Computed values

CsClO$_{4}$ (caesium perchlorate) in Pnma | DFT-r2SCAN | modulus of elasticity in shear 5 GPa | elastic modulus 14 GPa
CaFe$_{8}$As$_{24}$(110) surface in Pm$\bar{3}$ | DFT-r2SCAN | E$_{vac}$ − E$_{F}$ 4.65 eV
Ni$_{2}$Al$_{2}$O$_{5}$ in P2$_{1}$/m | r2SCAN+U | total magnetic moment per atom 0.00 μB/atom
Cr3CoNiSiC in F-43m, (111) surface | DFT-r2SCAN | surface energy γ 2.37 J/m²